Computed values

formula & case & theory & remark & common logarithm of the fraction of sites occupied by the intact molecule at equilibrium at 400 °C, disregarding reactions \\
\hline
methylated a-SiO$_2$ slab modeling SiOCH, bearing 2.8 Si-CH$_3$ groups and 1.4 OH groups per nm² & MoO2Cl2 adsorbed on a full inhibitor layer of trimethoxy(propyl)silane (bound by Si(nPr)(OMe)3 + H* → SiC5H13O2* + CH4O; 0.7 per nm²), 1.45 nm² cell, gas at 10 Pa & transition-state theory on HSE06-D3(BJ)//r²SCAN+rVV10 & not checked against measurements; one patch of a glass that a learned potential made; the slab may have a lower form; with estimated vibrations & -10.1 \\